When HCOO on Rh(211) with 2.8 preadsorbed CH$_2$CHCH$_2$ per nm² (simulation cell of 1.07 nm² in the surface plane) is calculated with optB88-vdW//rev-vdW-DF2 (remark: the same calculation in rev-vdW-DF2 missed its lab check on clean surfaces), the E$_{form}$ (ref. H$_2$O(g), CH$_4$(g), H$_2$(g)) is 0.83 eV and the adsorption energy penalty vs. the clean surface (positive = weaker binding) is 0.27 eV. We ran r²SCAN on Tl-substituted Si$_3$Ge (P-4m2, 2.08% of Si atoms replaced, dopant density 7.5×10²⁰ cm⁻³) (ordered alloy, periodic neutral dopants, site beside 2 Si and 2 Ge, undoped r2SCAN lattice, site symmetry mm2, no SOC) (remark: not checked against measurements; another form is close in energy, and other methods may prefer it; the mass is rough, as the band is strongly mixed) and found that its Fermi-surface band velocity as a fraction of the undoped band's, corrected for folding by the dopant superlattice is 0.94. When the Cl–vacancy complex in V (vanadium) (Im$\bar{3}$m, no. 229) (relative to the vacancy-free host, Cl adjacent to 10 V, HCl as Cl source and H$_2$ as by-product) is calculated with r²SCAN (remark: not checked against measurements; run without spin, though r2SCAN would give the crystal moments), the dissolution energy neglecting zero-point vibrations is 1.93 eV and the E$_{sol}$ (with ZPE) is 1.92 eV. We ran HISS on the (V$_{\mathrm{In}}$–Ga$_{\mathrm{In}}$) defect complex in bixbyite indium oxide (Ia$\bar{3}$, no. 206) (6-fold O-coordinated In site (mean distance 2.19 Å) and 6-fold O-coordinated In site (mean distance 2.19 Å), total magnetic moment 1 μB for q = 0 and 0 μB for q = -1) (remark: the host also self-traps holes; from an extrapolated curve; such barriers missed their lab check, and real ones can be far lower) and found that its classical hole capture barrier at charge -1 from the configuration coordinate diagram is 0.24 eV.